Simulation summary

compound	symmetry	functional	remark	top zone-centre optical mode [cm⁻¹]
Rb3WO4F	I4/mcm	DFT (PBEsol)	without LO-TO splitting	929
monoclinic Ag2Si2O5	Pc, #7	DFT (r2SCAN)	without LO-TO splitting	1176
orthorhombic ScO2H	Cmc2_1, #36	r2SCAN+rVV10	without LO-TO splitting	3280